First-principles data

Ti2AlC MAX phase (P63/mmc), +1% uniaxial strain along [0001]
functional: GGA-PBEsol
near-Fermi-level density of states (DOS, window half-width ≈ 0.2 eV): 0.341 states/eV per atom
E(ε) − E(0): 1.136 meV atom⁻¹
applied uniaxial stress (σ > 0 for tension): 2.601 GPa

Al1 Co1 Cu1 Ru1 (P4mm), shear strain of +3% between the [001] and [110] directions
functional: LDA
magnetic moment: 0.36 μB per atom